r2SCAN meta-GGA gives Ca2ZnF8 (P-1) a volume per atom of 13 A^3/atom.
r2SCAN meta-GGA predicts that Ca2MgRhO6 (C2/m) has a G-modulus of 64.5 GPa, a Young's modulus of elasticity of 168 GPa, a Poisson's ratio of 0.30, a crystallographic density Dx of 4.42 g/cm3, a bulk modulus (K) of 142 GPa and a universal elastic anisotropy index of 0.44.
r2SCAN meta-GGA gives SrAgSeF (P4/nmm) an EFG tensor eigenvalue Vzz for Ag of -1.76 ×10²¹ V/m², a silver electric field gradient (EFG) asymmetry parameter of 0.00, an EFG tensor eigenvalue Vzz for Sr of 2.85 ×10²¹ V/m², a strontium electric field gradient (EFG) asymmetry parameter of 0.00, a Sr quadrupolar coupling constant CQ (absolute value) of 21.0 MHz and a highest-frequency Sr NQR line of 3.51 MHz.
r2SCAN+rVV10 shifted to the HSE06 gap predicts that RaS (Fm-3m) has a zero-frequency electronic refractive index of 2.08, a high-frequency dielectric constant of 4.33, an optical constant n at 589 nm of 2.17, an Abbe number (νd) of 16, a direct-transition absorption onset at α = 1 × 10⁴ cm⁻¹ of 3.31 eV and a calculated onset–gap separation (E_onset − E_gap) of 0.00 eV.
r2SCAN meta-GGA predicts that ZrNbCu (P4/nmm) has a free-carrier plasma energy without interband screening of 5.05 eV, a lowest unscreened intraband plasma energy over electric-field directions of 3.51 eV, a lowest-energy plasmon of 11.67 eV, a solar absorptance of an opaque sample of 40 %, a luminous transmittance of a 10 nm thick film of 18 % and a hyperbolic bandwidth of 0.00 eV.
r2SCAN meta-GGA predicts that Mg5PdPt6 (Immm) has a free-carrier plasma energy without interband screening of 5.19 eV, a lowest unscreened intraband plasma energy over electric-field directions of 4.77 eV, a lowest-energy plasmon of 16.35 eV, a plasmonic figure of merit −ε′/ε″ at 633 nm of 0.37, a solar absorptance of an opaque sample of 33 % and a luminous transmittance of a 10 nm thick film of 26 %.
r2SCAN shifted to the HSE06 gap predicts that Ba3Ca3Mo2N8 (P212121) has a zero-frequency electronic refractive index of 2.36, a high-frequency dielectric constant of 5.56, an optical constant n at 589 nm of 2.49, a long-wavelength Δn of 0.016, an optical anisotropy Δn (589 nm) of 0.021 and an Abbe number (νd) of 13.
r2SCAN+U gives Ba2CeFeO6 (Fm-3m) a CIE L* of 49, a CIE a* of -6, a color parameter b* of -8 and a CIELAB chroma of 10.
r2SCAN meta-GGA predicts that CuAu4ZnAl2 (R-3m) has a free-carrier plasma energy without interband screening of 8.80 eV, a lowest unscreened intraband plasma energy over electric-field directions of 8.69 eV, a lowest-energy plasmon of 15.64 eV, a plasmonic figure of merit −ε′/ε″ at 633 nm of 0.56, a solar absorptance of an opaque sample of 23 % and a luminous transmittance of a 10 nm thick film of 21 %.
r2SCAN meta-GGA predicts that LaCoZn2Ga (P4/mmm) has a number of 5d electrons per lanthanum atom in filled states of 2.7, a lanthanum 5d band centre (filled states only, Fermi level at zero) of -2.21 eV, a number of 4f electrons per lanthanum atom in filled states of 0.2, a lanthanum 4f band centre (filled states only, Fermi level at zero) of -1.73 eV, a number of 3d electrons per cobalt atom in filled states of 8.1 and a cobalt 3d band centre (filled states only, Fermi level at zero) of -1.88 eV.
r2SCAN meta-GGA predicts that CrThS3 (Pnma) has an electron density-of-states effective mass of 3.3 m_e, an effective density of states in the conduction band at 300 K of 1.5e+20 cm^-3, a separation between the lowest conduction band and the next one of the same spin of 0.00 eV, a mh of 5.9 m_e, a hole density-of-states effective mass of 4.0 m_e and a Nv at 300 K of 2e+20 cm^-3.
r2SCAN+rVV10 predicts that Cs3Sn2I2Br5 (I4/mmm) has a volume per atom of 42 A^3/atom.